{"formula": "RhCaTeO₆", "sg": "P312", "xc": "DFT-r2SCAN", "√⟨u_c²⟩ of O at 298 K [Å]": 0.089, "square root of the mean-square displacement (MSD) of O along an axis normal to c at 298 K [Å]": 0.081}
{"formula": "In₄CdSb₄Se", "sg": "R3m", "xc": "r2SCAN+rVV10", "√⟨u_c²⟩ of Se at 298 K [Å]": 0.124, "square root of the mean-square displacement (MSD) of Se along an axis normal to c at 298 K [Å]": 0.127}
{"formula": "VTi₂MgO₆", "sg": "R3", "xc": "r2SCAN+U", "√⟨u_c²⟩ of O at 298 K [Å]": 0.072, "square root of the mean-square displacement (MSD) of O along an axis normal to c at 298 K [Å]": 0.069}
{"formula": "Al₂ZnSeS₃", "sg": "P1", "xc": "DFT-r2SCAN", "root mean square displacement (RMSD) of Se along the crystallographic a axis at 298 K [Å]": 0.093, "√⟨u_b²⟩ of Se at 298 K [Å]": 0.095, "√⟨u_c²⟩ of Se at 298 K [Å]": 0.101, "root mean square displacement (RMSD) of S along the crystallographic a axis at 298 K [Å]": 0.096, "√⟨u_b²⟩ of S at 298 K [Å]": 0.096, "√⟨u_c²⟩ of S at 298 K [Å]": 0.091}